First-principles data

At the r²SCAN+rVV10 level, BuPO3H2 adsorbed on bare monoclinic WO3(001) (molecularly adsorbed at 0.92 per nm²) shows a closest bonding distance of adsorbate O to surface W of 2.12 Å, a shortest O-H···O hydrogen bond length, from the adsorbate's H to the acceptor of 1.69 Å, a largest change in d(P–O) from the free to the adsorbed molecule of -0.044 Å and a largest change in d(O–H) from the free to the adsorbed molecule of 0.025 Å. According to r²SCAN+rVV10, acetone adsorbed on bare W(110) (molecularly adsorbed at 0.88 per nm²) has a closest bonding distance of adsorbate O to surface W of 2.12 Å, a closest bonding distance of adsorbate H to surface W of 2.19 Å, a closest bonding distance of adsorbate C to surface W of 2.17 Å, a largest change in d(C–O) from the free to the adsorbed molecule of 0.293 Å and a largest change in d(C–H) from the free to the adsorbed molecule of 0.029 Å. According to RPBE, an otherwise bare (001) surface of tetragonal β-Mo2N-type W2N with adsorbed H2O (molecularly adsorbed at 0.68 per nm²) (remark: the surface is metastable, as it has a lower form) has a closest bonding distance of adsorbate O to surface W of 2.33 Å.